formula, symmetry, system, method, average nearest-neighbor outward relaxation at the defect site [Å], maximum host-atom displacement [Å]
CrNaCs2F6, Fm-3m, "neutral point defect V_Cr, supercell size: 40 atoms", DFT-r2SCAN, 0.373, 0.373